{"compound": "homogeneous gas-phase silylation step NbI5 + SiHCl3 → Nb(SiCl3)I4 + HI", "method": "PW6B95-D3(BJ)//ωB97X-D3(BJ)", "remark": "not checked against measurements", "enthalpic barrier at 298 K from infinitely separated reactants along the singlet reaction path [kJ mol⁻¹]": 82.9}
{"compound": "Ir(111) slab with a p(2×2) array of O adatoms in threefold fcc positions (¼ monolayer)", "system": "Si atom (bonded to 3 H and N) of intact adsorbed SiH3(NEt2), at a coverage of 0.98/nm²", "method": "PBEsol ΔSCF on r2SCAN+rVV10 geometries", "remark": "its lab check passed, but had no case like this; at best metastable, as a reacted form is lower", "BE(Si 2p3/2) relative to the Fermi edge with single-line experimental calibration [eV]": 100.64}
{"compound": "alpha-quartz SiO2", "system": "fluorine in an interstitial position, net spin moment: 1 μB for charge 0, 0 μB for charge -1", "method": "HISS", "configuration coordinate displacement ΔQ for the 0/-1 transition [amu^½ Å]": 5.31, "largest atomic displacement between the 0 and -1 charge states [Å]": 0.41}
{"compound": "O on C's site with added H near the interface of nitrided SiO2 on the polar faces of 4H-SiC", "system": "3.3 Å into the 4H-SiC from interface 1, the Si face, (0001), of 4H-SiC against nitrided SiO2", "method": "TASK", "remark": "one site in one model; the same calculation in HSE06 missed its lab check", "defect level (+1/0) above E_V of 4H-SiC [eV]": 2.66, "defect level (0/-1) above E_V of 4H-SiC [eV]": 2.71}
{"compound": "amorphous In-Zn oxide (In:Zn = 2:1)", "system": "In atom (bonded to 5 O; to 6 O without the defect; 2.98 Å from the defect) at interstitial H (charge -1; as H on metal; nearest metals In at 1.8 Å, In at 1.9 Å, Zn at 2.9 Å, In at 3.0 Å and In at 3.2 Å)", "method": "r²SCAN", "remark": "such values missed their lab check, which had only other elements; a learned potential made the glass; usually not the lowest form at this charge", "¹¹⁵In NMR quadrupolar coupling parameter C_Q [MHz]": -147, "quadrupolar asymmetry": 0.51}
{"compound": "hydroxylated monoclinic ZrO2(001), with 7.5 bridging OH per nm²", "system": "reaction O-TiCl3* + H2O → O-TiCl2(OH)* + HCl (co-reactant's ligand exchange; following O-H* + TiCl4 → O-TiCl3* + HCl; the grafted Ti is bonded to two O and one OH of the surface), periodic cell with a 1.07 nm² cross section", "method": "RPBE//r2SCAN+rVV10", "remark": "not checked against measurements", "binding energy of the reactant to the surface (negative if bound) [eV]": -0.49, "net energy change from isolated reactants to isolated products [eV]": 0.52, "energy of the separated products relative to the separated reactants for the best site identified [eV]": -0.03, "ΔE_rxn from separated reactants to products still adsorbed on the surface [eV]": 0.54, "desorption energy of the gas-phase product [eV]": -0.02}
{"compound": "Si", "space_group": "Fd-3m", "system": "Ta substituting for Si at the vacancy-type Frank partial dislocation, Burgers vector 1/3⟨111⟩, line along ⟨110⟩, fault plane (111), core structure: 5/7 ring, with every atom fourfold, one defect per 15.4 Å of line", "method": "r²SCAN", "remark": "this method missed its lab check", "defect–dislocation binding energy for q = 0, positive for attraction [eV]": 2.15, "defect–dislocation binding energy for q = +1, positive for attraction [eV]": 2.24, "defect–dislocation binding energy for q = -1, positive for attraction [eV]": 2.08}
{"compound": "amorphous In-Zn oxide (In:Zn = 1:5)", "system": "O atom (bonded to 1 In and 2 Zn; to 1 In and 3 Zn without the defect; 3.05 Å from the defect) at an O vacancy holding one H (charge +1; as H on metal; the missing O was bonded to 1 In and 3 Zn; nearest metals In at 2.0 Å, Zn at 2.1 Å, Zn at 2.3 Å, Zn at 3.1 Å and Zn at 3.2 Å)", "method": "HSE06 on r2SCAN geometries", "remark": "such values missed their lab check; a learned potential made the glass", "C_Q (e²qQ/h) of ¹⁷O [MHz]": 5.27}
{"compound": "GaN(0001), with three Cl for every four top Ga atoms", "system": "top Ga atom (originally bonded to 3 N and 2 Cl) carrying 1 tfac (the surface has 1 Cl fewer; tfac = trifluoroacetylacetonate), 1.05 nm² cell", "method": "r2SCAN+rVV10", "remark": "the polar slab has an unscreened field", "Bader charge of the Ga atom [e]": 1.77, "sum of the Bader charges of the ligands [e]": -0.71, "distance the Ga atom is displaced outwards [Å]": 0.01, "d_min(Ga–surface) [Å]": 1.95, "number of bonds still linking the Ga atom to the surface": 3}
{"compound": "alpha-AlF3", "system": "sulfur dopant on a fluorine site", "method": "HSE06", "remark": "a further charge may be stable; not checked against measurements", "lowest value of q among the stable charge states [e]": -1}
{"compound": "non-polar orthorhombic (Pbcn) HfO2 with Ho on 6.25% of the cation sites and compensating vacancies on 1.56% of the O sites", "system": "stress-free, one quasi-random Hf30Ho2O63 cell", "method": "r2SCAN+rVV10", "mean atomic charge of Ho from Bader analysis [e]": 2.21, "mean atomic charge of Hf from Bader analysis [e]": 2.73, "mean atomic charge of O from Bader analysis [e]": -1.37}
{"compound": "surface-hydroxylated α-Al2O3(1-102) with both non-bridging (4.1 nm⁻²) and bridging (4.1 nm⁻²) OH", "system": "band of the antisymmetric C-H stretch of CH3 bonded to Si (6 modes per cell) at the reacting site after the step O-H* + SiMe3(NMe2) → O-SiMe3* + HNMe2, lateral cell size 1.2 nm²", "method": "r2SCAN+rVV10", "remark": "not checked against measurements; the product may have lower forms", "infrared intensity per cell for polarization perpendicular to the surface [km/mol]": 24}
{"compound": "clean Sc2O3(111) slab with the bixbyite structure", "system": "reaction Sc* + H(Me2amd)(g) → Sc(Me2amd)* + H* (on O) (Me2amd = N,N'-dimethylacetamidinate) at a top Sc atom (originally bonded to 5 O), lateral cell area of 1.67 nm²", "method": "HSE06-D3(BJ)//r2SCAN+rVV10", "remark": "not checked against measurements; a state may be metastable", "reaction energy of the ligand uptake step [eV]": -1.88}
{"compound": "reaction Sc(cyclo[CCHCHCHCH])(Cp)* → Sc(Cp)* + cyclo[CCHCHCHCH]* on Sc/Si-terminated ScSi(010) (axes c < a < b)", "method": "harmonic transition-state theory on rev-vdW-DF2", "remark": "this method missed its lab check on barriers; a much lower path may exist; no saddle, and the path may rise further", "base-10 logarithm of the forward reaction rate constant in s⁻¹ at 200 °C": -8.9, "base-10 logarithm of the forward reaction rate constant in s⁻¹ at 300 °C": -4.9, "base-10 logarithm of the forward reaction rate constant in s⁻¹ at 400 °C": -2.1, "log10 of the reverse rate coefficient in s⁻¹ per surface site at 300 °C, for unit coverages of the reacting species": 8.4}
{"compound": "HfZrO4", "space_group": "Pc", "system": "Ga on Hf's site next to W on Hf's site, polar orthorhombic phase, Hf and Zr in alternate (001) planes, charge 0, spin 1/2, about C1 symmetry, nucleus: W with 7 O at 1.89 to 2.28 Å, part of the defect and with the most spin", "method": "r2SCAN on HSE06 geometries", "N↑ − N↓ in the atom's Voronoi cell [electrons]": 0.732}
{"compound": "atomic O adsorbed on Ni/Si-terminated NiSi(111) precovered with 8.6 CO per nm²", "system": "simulation cell of 1.16 nm² in the surface plane", "method": "r2SCAN+rVV10//rev-vdW-DF2", "remark": "the same calculation in rev-vdW-DF2 missed its lab check on clean surfaces; the surface itself rearranges; the layer rearranges into a higher form than its reference, and a lower one may exist", "E_f (vs. H2O(g), H2(g)) [eV]": -1.25, "ΔE_ads relative to the clean surface (positive = weaker adsorption) [eV]": 0.16}
{"compound": "the aqueous conversion of [Pt(C2H6NO)(H2O)2]⁺ (square planar, singlet, ligand bound by 1 alcohol O and 1 amine N) to [Pt(C2H7NO)(OH)(H2O)]⁺ (square planar, singlet, ligand bound by 1 alcohol OH and 1 amine N, protonated at coordinated alcohol O)", "system": "balanced by liquid water; ligand, in any protonation state: ethanolamine", "method": "r2SCAN-D4/SMD//B3LYP-D4 with no outer waters", "remark": "not checked against measurements", "standard Gibbs free energy change at 25 °C [kJ mol⁻¹]": 4.3}
{"compound": "monoclinic HfO2", "space_group": "P2_1/c", "system": "complex of a tin dopant on a hafnium site and a tantalum dopant on a hafnium site, spin state with total moment 0 μB for defect charge +1 and 1 μB for defect charge 0, metastable form of the defect at charge 0", "method": "HSE06", "remark": "one charge is never the lowest (negative U)", "configuration coordinate displacement ΔQ for the +1/0 transition [amu^½ Å]": 1.70, "largest atomic displacement between the +1 and 0 charge states [Å]": 0.16}
{"compound": "aqueous [VO(C6H5O7)(H2O)2]⁻ ion", "system": "distorted octahedral, doublet, ligand bound by 1 alcohol O and 2 carboxyl O, protonated at carboxyl O; ligand, in any protonation state: citrate", "method": "B3LYP-D4/C-PCM with no outer waters", "O-H bond distance (most positive H) [Å]": 0.971, "zero-point energy [kJ mol⁻¹]": 450.1, "V coordination number": 6}
{"compound": "amorphous Al3O3N with one added Rh atom", "system": "ε_F = E_g/2, referenced to the VBM", "method": "DD-PBE0 on r2SCAN geometries", "remark": "not checked against measurements; a learned potential made the glass", "stable charge state q [e]": 1}
{"compound": "W_4 cluster on the clean RuAl(110) surface", "system": "prior to any reaction with the substrate", "method": "GGA-PBEsol", "remark": "the same calculation in r2SCAN+rVV10 missed its lab check", "energy of the heaped or upright form relative to the flat-lying form [eV]": 1.20}
{"compound": "the transition state of the gas-phase protolysis GeCl4 + PH3 → GeCl3PH2 + HCl", "system": "singlet path", "method": "ωB97X-D3(BJ)", "breaking Ge–Cl bond length [Å]": 2.95, "Mayer bond order of the breaking Ge–Cl bond": 0.28, "breaking H–P bond length [Å]": 1.49, "Mayer bond order of the breaking H–P bond": 0.71, "interatomic distance R(Ge-P) of the incipient bond [Å]": 2.30, "Mayer bond order (MBO) of the Ge–P bond being formed": 0.86}
{"compound": "hexacoordinate site on the (01-12) face of GaF3", "system": "reaction Ga(HCOO)* + F* + HCOOH(g) → Ga(HCOO)2* + HF(g) at a top Ga atom (originally bonded to 6 F), lateral cell area of 2.01 nm²", "method": "HSE06-D3(BJ)//r2SCAN+rVV10", "remark": "not checked against measurements; a state may be metastable", "reaction energy of the ligand uptake step [eV]": -0.33}
{"compound": "amorphous In-Ga-O with In:Ga = 1:2", "system": "O atom (bonded to 3 In and 1 Ga; 3.81 Å from the defect) at an O vacancy holding one H (charge +1; as H on metal; the missing O was bonded to 1 In and 2 Ga; nearest metals Ga at 1.7 Å, In at 2.0 Å, Ga at 2.6 Å, Ga at 3.3 Å and In at 3.4 Å)", "method": "LAK on r2SCAN geometries", "remark": "such values missed their lab check; a learned potential made the glass", "C_Q (e²qQ/h) of ¹⁷O [MHz]": 1.95}